Calculated properties

Formula	Space group	Method	Remark	Mixing energy relative to Al and Ga in the Fm3̄m structure [meV/atom]
cubic AlGa₃	Pm3̄m, No. 221	revPBE	doubtful: it includes the strain energy of another functional's geometry	38.88
tetragonal AlGa	P4/mmm, No. 123	PBEsol	doubtful: the cell and its end members may not have kept one structure	20.37